Formula, Symmetry, Case, Functional, Remark, Formation enthalpy [eV]
TaW3Mo3N7, "Cm, #8", "neutral W-site vacancy (VW) (site 2 of 3), pure-element reservoirs, 42-atom supercell", HSE06, doubtful: it includes the strain energy of another functional's geometry, -2.0